PBEsol run on Pt2Pd2Al3Zn (No. 42) finished: density of states within about 0.4 eV of the Fermi level = 0.364 states/eV per atom, energy of mixing from PtPdZn2 and PtPdAl2 in the Pmmm structure = -8.009 meV/atom
PBE run on shandite-type Co3In2S2, neutral antisite In on the Co sublattice (In(Co)), supercell of 28 atoms finished: density of states within about 0.4 eV of the Fermi level = 0.554 states/eV per atom
PBEsol run on CoNiSi4 (P4/mmm), neutral Co vacancy, 24-atom cell finished: density of states within about 0.4 eV of the Fermi level = 0.231 states/eV per atom
PBE run on RhCu2Ni (No. 25) finished: density of states within about 0.4 eV of the Fermi level = 1.093 states/eV per atom
WC run on Hf3Nb3Al2C4 (No. 164) finished: density of states within about 0.4 eV of the Fermi level = 0.317 states/eV per atom
PBEsol run on Ru2Si (No. 62) finished: density of states within about 0.4 eV of the Fermi level = 0.771 states/eV per atom
LDA run on face-centered cubic Au, substitutional Pd (Pd(Au)), substitution level 1/27 (remark: doubtful) finished: density of states within about 0.4 eV of the Fermi level = 0.252 states/eV per atom
r2SCAN run on ordered PtSi0.25Ge0.75 (No. 6), Ag on the Pt site (Ag(Pt)) (site 3 of 4), x_Ag = 12.5% finished: density of states within about 0.4 eV of the Fermi level = 0.275 states/eV per atom
PBEsol run on (10-10) hcp Pd surface, 9.4-Å-thick slab finished: density of states within about 0.4 eV of the Fermi level = 1.476 states/eV per atom
PBE run on Ga4AlB3N4As4 (No. 156) finished: density of states within about 0.4 eV of the Fermi level = 0.064 states/eV per atom
LDA run on Ag6InSn (No. 25) finished: density of states within about 0.4 eV of the Fermi level = 0.306 states/eV per atom
rev-vdW-DF2 run on InGaSe3, Pb on the In site (Pb(In)) in a sheet, x_Pb = 14.3% finished: density of states within about 0.4 eV of the Fermi level = 0.117 states/eV per atom
PBE+U run on Ti2WVO8 (No. 8) finished: density of states within about 0.4 eV of the Fermi level = 0.198 states/eV per atom, spin polarisation near the Fermi level = 5.06 %, largest spin moment on one atom = 1.842 μB
r2SCAN run on Ti2SiGe (C2/m), neutral Ti-on-Ge antisite, under +2.4% of biaxial strain in the (001) plane (on the ordered crystal's own axes), 36-atom cell finished: density of states within about 0.4 eV of the Fermi level = 0.636 states/eV per atom
r2SCAN run on ZrPtSi2 (No. 31) finished: density of states within about 0.4 eV of the Fermi level = 0.310 states/eV per atom
PBEsol run on Mg3Cu2As2Te (No. 123), Bi on the Te site (Bi(Te)), substitution level 1/4 finished: density of states within about 0.4 eV of the Fermi level = 0.343 states/eV per atom
PBEsol run on ZrSn3AsTe7 (No. 8), pair in the close arrangement (remark: doubtful: the cells may differ in a second way, such as a distortion that only some of them made, so their differences needn't come from the stated change) finished: density of states within about 0.4 eV of the Fermi level = 0.256 states/eV per atom, interaction energy of the pair (negative for attraction) = -1.363 eV
revPBE run on α-Ti (No. 194), substitutional Hf (Hf(Ti)), x_Hf = 4.17% finished: density of states within about 0.4 eV of the Fermi level = 1.161 states/eV per atom
PBE run on ZrTa2Si6 (No. 21) finished: density of states within about 0.4 eV of the Fermi level = 0.256 states/eV per atom
PBEsol run on fluorite-type LuH2 finished: density of states within about 0.4 eV of the Fermi level = 0.193 states/eV per atom
r2SCAN run on Ta2Mo2CN3 (No. 156), Bi on the Mo site (Bi(Mo)) (site 1 of 2), x_Bi = 12.5% finished: density of states within about 0.4 eV of the Fermi level = 0.367 states/eV per atom
WC run on InLiO (Cmmm), neutral O vacancy, under -0.8% of biaxial strain in the (110) plane (on the ordered crystal's own axes), 24-atom cell finished: density of states within about 0.4 eV of the Fermi level = 0.167 states/eV per atom
r²SCAN+rVV10 run on HfNbS4 (No. 164) finished: density of states within about 0.4 eV of the Fermi level = 0.325 states/eV per atom
PBE run on TaTi3Si3Ge (No. 25), Nb on the Ti site (Nb(Ti)) (site 1 of 3), substitution level 1/12 finished: density of states within about 0.4 eV of the Fermi level = 0.588 states/eV per atom
r²SCAN+D3(BJ) run on 3R-Nb2CS2 finished: density of states within about 0.4 eV of the Fermi level = 0.285 states/eV per atom
PBEsol run on KPb2 (No. 227), neutral native Pb interstitial (Pb(i)), supercell of 24 atoms (remark: doubtful) finished: density of states within about 0.4 eV of the Fermi level = 0.418 states/eV per atom
PBE run on ordered GaSb0.75P0.25 (No. 215), Sn on the Sb site (Sn(Sb)), x_Sn = 16.7% finished: density of states within about 0.4 eV of the Fermi level = 0.189 states/eV per atom
PBE run on ε-Ag3Sn, Zn on the Ag site (Zn(Ag)) (site 1 of 2), x_Zn = 16.7% finished: density of states within about 0.4 eV of the Fermi level = 0.261 states/eV per atom
r2SCAN run on HfZrNbN3 (No. 5) finished: density of states within about 0.4 eV of the Fermi level = 0.322 states/eV per atom
PBE run on BaSrZrNbO6 (No. 216), neutral antisite Zr on the Sr sublattice (Zr(Sr)), supercell of 40 atoms finished: density of states within about 0.4 eV of the Fermi level = 0.340 states/eV per atom
PBEsol run on α-Ti3C2Si, N on the C site (N(C)), x_N = 25% finished: density of states within about 0.4 eV of the Fermi level = 0.338 states/eV per atom
r2SCAN run on TaMoN2 (No. 164), neutral Ta vacancy (V(Ta)), supercell of 36 atoms finished: density of states within about 0.4 eV of the Fermi level = 0.307 states/eV per atom